Calculated properties

delafossite LaCuO2 (R-3m), Pd substituting for Cu, 1 in 8; hybrid DFT (HSE06); net spin magnetic moment per cell 1 μB; maximum local spin moment 0.679 μB